Calculated properties

At the r²SCAN+D3(BJ)-ATM level, Sc2PdGa3 [P63/mmc] shows an electronic density of states near the Fermi level (within about 0.4 eV) of 0.723 states/eV per atom.
At the MACE-MPA-0 (machine-learned potential) level, Pd replacing Cu in cubic MgPtCuIn [F-43m] (1 in 8) shows a ΔE_sub of -1.08 eV.
At the r2SCAN meta-GGA level, the (100) face of tetragonal MoRh2Cu [I4/mmm] (7.7 Å film) shows a work function of 4.81 eV.
According to PBEsol+DMFT, tetragonal Hf2CrRh [P4/mmm] has a largest local d moment surviving at long times in the paramagnet of 0.974 μ_B and a max. d-shell μ_inst of 2.193 μ_B.